First-principles data

1. orthorhombic Co5Fe2Ge in Pbam: r2SCAN mean Bader basin volume (Fe) 10.6 Å³, mean Bader basin volume (Co) 11.4 Å³, mean Bader basin volume (Ge) 13.1 Å³
2. GaAl3O6 in R-3: r2SCAN mean Bader basin volume (Ga) 6.8 Å³, mean Bader basin volume (Al) 3.2 Å³, mean Bader basin volume (O) 11.9 Å³
3. orthorhombic ordered Sr2.5Ca0.5Ag in Immm: r2SCAN mean Bader basin volume (Sr) 31.4 Å³, mean Bader basin volume (Ca) 76.7 Å³, mean Bader basin volume (Ag) 56.1 Å³
4. monoclinic MoCrNa2O4 in P2/m: r2SCAN+U mean Bader basin volume (Na) 7.6 Å³, mean Bader basin volume (Cr) 8.0 Å³, mean Bader basin volume (Mo) 12.4 Å³, mean Bader basin volume (O) 13.0 Å³
5. K2BaCeF8 in I-4m2: r2SCAN mean Bader basin volume (K) 18.7 Å³, mean Bader basin volume (Ba) 24.1 Å³, mean Bader basin volume (Ce) 15.1 Å³, mean Bader basin volume (F) 15.7 Å³
6. orthorhombic VLaS3 in Pnma: r2SCAN mean Bader basin volume (La) 19.7 Å³, mean Bader basin volume (V) 9.9 Å³, mean Bader basin volume (S) 23.3 Å³
7. hexagonal Zn2MgSc in P63/mmc: r2SCAN mean Bader basin volume (Sc) 13.0 Å³, mean Bader basin volume (Mg) 7.1 Å³, mean Bader basin volume (Zn) 26.0 Å³
8. tetragonal ordered SnAs0.75P0.25 in P4/mmm: r2SCAN mean Bader basin volume (Sn) 21.3 Å³, mean Bader basin volume (As) 25.3 Å³, mean Bader basin volume (P) 24.5 Å³
9. C14H26AuF6N10Ni2O4P in P-1: r2SCAN+rVV10 mean Bader basin volume (Ni) 8.9 Å³, mean Bader basin volume (Au) 19.2 Å³, mean Bader basin volume (C) 8.4 Å³, mean Bader basin volume (P) 2.1 Å³, mean Bader basin volume (O) 16.0 Å³, mean Bader basin volume (N) 15.3 Å³
10. orthorhombic Pt2Pd3Ni3 in Immm: r2SCAN mean Bader basin volume (Ni) 10.8 Å³, mean Bader basin volume (Pd) 14.8 Å³, mean Bader basin volume (Pt) 16.1 Å³
11. VInSn4 in P4/mcc: r2SCAN mean Bader basin volume (V) 13.1 Å³, mean Bader basin volume (In) 24.6 Å³, mean Bader basin volume (Sn) 27.0 Å³
12. tetragonal Sn4CuPd in I4/mcm: r2SCAN mean Bader basin volume (Pd) 19.1 Å³, mean Bader basin volume (Cu) 15.2 Å³, mean Bader basin volume (Sn) 23.3 Å³
13. Te2Br in Cm: r2SCAN+rVV10 mean Bader basin volume (Te) 33.4 Å³, mean Bader basin volume (Br) 34.8 Å³
14. tetragonal PdVTa in P4/nmm: r2SCAN mean Bader basin volume (Ta) 16.4 Å³, mean Bader basin volume (V) 12.6 Å³, mean Bader basin volume (Pd) 17.3 Å³
15. monoclinic InCu5 in C2/m: r2SCAN mean Bader basin volume (Cu) 12.5 Å³, mean Bader basin volume (In) 15.9 Å³
16. Cu2InS3 in Cc: r2SCAN mean Bader basin volume (Cu) 13.5 Å³, mean Bader basin volume (In) 18.4 Å³, mean Bader basin volume (S) 24.5 Å³
17. tetragonal CoSrGe in P4/nmm: r2SCAN+rVV10 mean Bader basin volume (Sr) 26.9 Å³, mean Bader basin volume (Co) 14.4 Å³, mean Bader basin volume (Ge) 30.6 Å³
18. monoclinic Nb3FeSe8S2 in Pm: r2SCAN+rVV10 mean Bader basin volume (Fe) 10.7 Å³, mean Bader basin volume (Nb) 12.8 Å³, mean Bader basin volume (Se) 25.1 Å³, mean Bader basin volume (S) 24.3 Å³
19. orthorhombic BaSbAs in Amm2: r2SCAN+rVV10 mean Bader basin volume (Ba) 27.8 Å³, mean Bader basin volume (Sb) 37.2 Å³, mean Bader basin volume (As) 31.2 Å³
20. orthorhombic CoBi2SbO8 in Cmmm: r2SCAN+U mean Bader basin volume (Bi) 13.9 Å³, mean Bader basin volume (Co) 9.8 Å³, mean Bader basin volume (Sb) 9.4 Å³, mean Bader basin volume (O) 13.4 Å³
21. tetragonal Co5V4As5 in I-4: r2SCAN mean Bader basin volume (V) 10.0 Å³, mean Bader basin volume (Co) 12.8 Å³, mean Bader basin volume (As) 19.3 Å³
22. tetragonal Cu2NdPrO2S2 in P4mm: r2SCAN mean Bader basin volume (Pr) 17.8 Å³, mean Bader basin volume (Nd) 17.2 Å³, mean Bader basin volume (Cu) 12.7 Å³, mean Bader basin volume (O) 12.8 Å³, mean Bader basin volume (S) 22.9 Å³
23. VSbO2 in C2/m: r2SCAN+U mean Bader basin volume (V) 8.6 Å³, mean Bader basin volume (Sb) 21.7 Å³, mean Bader basin volume (O) 12.5 Å³
24. monoclinic PaMnLiO5 in C2/c: r2SCAN+U mean Bader basin volume (Li) 2.5 Å³, mean Bader basin volume (Mn) 6.6 Å³, mean Bader basin volume (Pa) 15.6 Å³, mean Bader basin volume (O) 12.0 Å³